Calculated properties

- Ba2NiGe (R3m), (11-20) surface, 8.5 Å film: WC work function 1.5 eV
- Hg2ZnCo3Zr3 (Amm2): r²SCAN (remark: doubtful) bulk modulus 123 GPa
- Cd6MgTe7 (R3m), substitutional vanadium on the cadmium site (site 1 of 6), 1 out of 18: r²SCAN lattice constant a 4.622 Å, lattice constant c 79.24 Å, mean distance from the doped site to its 4 nearest neighbours 2.762 Å, change in volume per atom -0.509 %
- AlZrMg14 (Amm2), Cd(Mg) center (site 7 of 7), 7.14% Cd-doped: GGA-PBEsol lattice constant a 10.13 Å, lattice constant b 6.102 Å, lattice constant c 11.16 Å, mean distance from the doped site to its 12 nearest neighbours 3.123 Å, change in volume per atom -1.120 %